Simulation summary

Within r2SCAN, N_P–O_P in gallium phosphide (GaP) (charge -1, C1 symmetry, local vibrational mode: the 2nd highest of 5) (remark: the cell may be too small) is found to have a mode kinetic energy fraction on the defect O of 0.86, a mode kinetic energy fraction on the defect N of 0.05, a kinetic energy distribution (KED) fraction for one gallium atom 1.93 Å from the defect's oxygen of 0.04, a kinetic energy distribution (KED) fraction for one gallium atom 1.95 Å from the defect's oxygen of 0.03 and a tilt of the defect O atom's oscillation direction away from ⟨110⟩ of 6 °.
Within r2SCAN, N on O's site next to Zr on La's site in hexagonal La2O3 (space group P-3m1) (charge 0, at a 4-fold site of O, C3v symmetry, local vibrational mode: the 2nd highest of 2, mostly of atoms other than the defect's N) (remark: may lie within the host's longitudinal optical band) is found to have a fractional contribution to the mode's kinetic energy from the largest contributor of 3 oxygen atoms 2.79 Å from the defect's nitrogen of 0.24, a fraction of the mode's kinetic energy on an O atom 2.79 Å from the defect's N (2nd largest fraction among 3 such atoms) of 0.13, a fraction of the mode's kinetic energy on an O atom 2.79 Å from the defect's N (3rd largest fraction among 3 such atoms) of 0.12, a mode kinetic energy fraction on the defect N of 0.10 and a kinetic energy distribution (KED) fraction for one zirconium atom 1.97 Å from the defect's nitrogen of 0.03.
Within r2SCAN, O_P–Si_In in indium phosphide (InP) (charge 0, Cs symmetry, local vibrational mode: the 6th highest of 8, in a phonon gap) is found to have a kinetic energy distribution (KED) fraction for one phosphorus atom 2.40 Å from the defect's silicon of 0.34, a mode kinetic energy fraction on the defect O of 0.23, a fraction of the mode's kinetic energy on a P atom 2.30 Å from the defect's Si atom (larger fraction of 2 such atoms) of 0.11, a fraction of the mode's kinetic energy on a P atom 2.30 Å from the defect's Si atom (smaller fraction of 2 such atoms) of 0.09, a mode kinetic energy fraction on the defect Si of 0.09 and a tilt of the defect O atom's oscillation direction away from ⟨100⟩ of 23 °.
Within r2SCAN, C_Al–Cl_O in alpha-alumina (space group R-3c) (charge +1, C1 symmetry, local vibrational mode: the 2nd highest of 3) is found to have a mode kinetic energy fraction on the defect C of 0.63, a modal KE fraction (O neighbour, 1.42 Å from defect C) of 0.13, a modal KE fraction (O neighbour, 1.41 Å from defect C) of 0.09, a modal KE fraction (O neighbour, 1.36 Å from defect C) of 0.02 and an angle between the c axis and the displacement of the defect C atom of 31 °.
Within r2SCAN, Ga_Mg–H_i in magnesium oxide (MgO) (charge 0, C3v symmetry, local vibrational mode: the highest of 2, mainly a stretch of Ga-H) is found to have a mode kinetic energy fraction on the defect H of 0.98 and a tilt of the defect H atom's oscillation direction away from ⟨111⟩ of 0 °.
N_Se–O_Se in 2H-tungsten diselenide (space group P63/mmc) (2H polytype, at the measured lattice, charge -1, C3v symmetry, local vibrational mode: the highest of 5, shared by the defect's N and O) was studied in r2SCAN, where its mode kinetic energy fraction on the defect N equals 0.60, its mode kinetic energy fraction on the defect O equals 0.39 and its angle between the c axis and the displacement of the defect N atom equals 0 °.
Within r2SCAN, B_Ga–P_N in gallium nitride (GaN) (charge 0, Cs symmetry, local vibrational mode: the 5th highest of 7, in a phonon gap) is found to have a kinetic energy distribution (KED) fraction for one phosphorus atom 1.96 Å from the defect's boron of 0.34, a kinetic energy distribution (KED) fraction for the more strongly contributing of 2 N atoms located 1.64 Å from the defect B of 0.14, a mode kinetic energy fraction on the defect B of 0.13, a fraction of the mode's kinetic energy on an N atom 1.64 Å from the defect's B (smaller fraction of 2 such atoms) of 0.12, a modal KE fraction (nearby Ga, higher value of 2) of 0.06 and a mode kinetic energy fraction on the smaller contributor of 2 nearby Ga atoms of 0.06.
N on O's site next to Sr on La's site in rhombohedral LaAlO3 (space group R-3c) (charge +2, C1 symmetry, local vibrational mode: the 2nd highest of 3 found about its light atoms, mainly a stretch of O-N) was studied in r2SCAN, where its mode KE fraction on one nearby O equals 0.51, its modal KE fraction (Al neighbour, 1.83 Å from defect N) equals 0.18, its mode kinetic energy fraction on the defect N equals 0.10, its modal KE fraction (O neighbour, 1.46 Å from defect N) equals 0.09 and its modal KE fraction (O neighbour, 1.51 Å from defect N) equals 0.03.
N_O–Zn_Sn in tetragonal rutile tin dioxide (charge +2, C1 symmetry, local vibrational mode: the highest of 2 found about its light atoms) was studied in r2SCAN, where its mode kinetic energy fraction on the defect N equals 0.55, its modal KE fraction (O neighbour, 1.36 Å from defect N) equals 0.30, its modal KE fraction (O neighbour, 1.38 Å from defect N) equals 0.14 and its angle between the c axis and the displacement of the defect N atom equals 47 °.
C_O–N_O in HZO (HfZrO4) (space group Pc) (polar orthorhombic phase, Hf and Zr in alternate (001) planes, charge +3, at a 4-fold site of O and a 3-fold site of O, C1 symmetry, local vibrational mode: the 2nd highest of 3, mainly a stretch of O-C) was studied in r2SCAN (remark: the structure may be metastable in r2SCAN), where its mode kinetic energy fraction on the defect C equals 0.69, its modal KE fraction (O neighbour, 1.37 Å from defect C) equals 0.27 and its mode kinetic energy fraction on the defect N equals 0.02.
As_Ge–Si_Ge in rutile germanium dioxide (charge -1, C2v symmetry, local vibrational mode: the only one, in a phonon gap) was studied in r2SCAN (remark: may lie within the host's longitudinal optical band), where its kinetic energy distribution (KED) fraction for the more strongly contributing of 2 O atoms located 1.88 Å from the defect Si equals 0.14, its fraction of the mode's kinetic energy on an O atom 1.88 Å from the defect's Si (smaller fraction of 2 such atoms) equals 0.11, its mode kinetic energy fraction on the defect Si equals 0.10, its mode KE fraction on one nearby Ge equals 0.07, its kinetic energy distribution (KED) fraction for the more strongly contributing of 2 O atoms located 1.79 Å from the defect Si equals 0.04 and its fraction of the mode's kinetic energy on an O atom 1.79 Å from the defect's Si (smaller fraction of 2 such atoms) equals 0.04.
Bi_Ge–C_Ge in germanium (Ge) (at the measured lattice, charge -1, C3v symmetry, local vibrational mode: the highest of 2, 2-fold degenerate) was studied in r2SCAN (remark: the structure may be metastable in r2SCAN; may depend on the cell's size and k-points), where its mode kinetic energy fraction on the defect C equals 0.93, its squared amplitude of the normalized mass-weighted eigenvector on a Ge atom 2.02 Å from the defect C, largest of 3 such values equals 0.02, its fraction of the mode's kinetic energy on a Ge atom 2.02 Å from the defect's C atom (2nd largest fraction among 3 such atoms) equals 0.02 and its fraction of the mode's kinetic energy on a Ge atom 2.02 Å from the defect's C atom (3rd largest fraction among 3 such atoms) equals 0.02.
Within r2SCAN, Si_As–V_As in gallium arsenide (GaAs) (charge 0, C1 symmetry, local vibrational mode: the 2nd highest of 3) is found to have a mode kinetic energy fraction on the defect Si of 0.80, a fraction of the mode's kinetic energy on a Ga atom 2.37 Å from the defect's Si atom (larger fraction of 2 such atoms) of 0.10, a fraction of the mode's kinetic energy on a Ga atom 2.37 Å from the defect's Si atom (smaller fraction of 2 such atoms) of 0.10 and a tilt of the defect Si atom's oscillation direction away from ⟨110⟩ of 3 °.
Within r2SCAN, Nb on W's site next to interstitial H in 2H-WS2 (space group P63/mmc) (2H polytype, at the measured lattice, charge 0, C2v symmetry, local vibrational mode: the 2nd highest of 5) is found to have a mode kinetic energy fraction on the defect H of 1 and an angle between the c axis and the displacement of the defect H atom of 90 °.
Within r2SCAN, Na_Zn–S_O in zinc oxide (ZnO) (charge +3, C1 but nearly Cs symmetry, local vibrational mode: the 3rd highest of 6 found about its light atoms, mostly of atoms other than the defect's S, in a phonon gap) (remark: further local modes may be missing) is found to have a kinetic energy distribution (KED) fraction for one sodium atom 2.65 Å from the defect's sulfur of 0.49, a mode KE fraction on one nearby O of 0.29 and a mode kinetic energy fraction on the defect S of 0.05.
Within r2SCAN, Ti_In–O_i in c-indium oxide (charge +1, C1 symmetry, local vibrational mode: the only one, mainly a stretch of O-O) is found to have a squared amplitude of the normalized mass-weighted eigenvector on one O atom at a distance of 1.46 Å from the defect O of 0.50, a mode kinetic energy fraction on the defect O of 0.48 and a tilt of the defect O atom's oscillation direction away from ⟨110⟩ of 11 °.
Within r2SCAN, Cl_Te–P_Te in zinc telluride (ZnTe) (charge 0, Cs symmetry, local vibrational mode: the 7th highest of 9, mostly of atoms other than the defect's P and Cl, in a phonon gap) is found to have a kinetic energy distribution (KED) fraction for one zinc atom 2.56 Å from the defect's chlorine of 0.03 and a kinetic energy distribution (KED) fraction for one zinc atom 2.61 Å from the defect's chlorine of 0.02.
Ti_Si–N_i in 4H-silicon carbide (4H polytype, charge +2, Cs symmetry, local vibrational mode: the only one, mainly a stretch of C-N) was studied in r2SCAN, where its kinetic energy distribution (KED) fraction for one carbon atom 1.26 Å from the defect's nitrogen equals 0.55, its mode kinetic energy fraction on the defect N equals 0.45 and its angle between the c axis and the displacement of the defect N atom equals 61 °.
Mg on Hf's site next to S on O's site in monoclinic HfO2 (space group P21/c) (charge +2, at a 3-fold site of O, C1 symmetry, local vibrational mode: the 2nd highest of 2, mainly a stretch of O-S) was studied in r2SCAN (remark: may lie within the host's longitudinal optical band), where its modal KE fraction (O neighbour, 1.62 Å from defect S) equals 0.61 and its mode kinetic energy fraction on the defect S equals 0.24.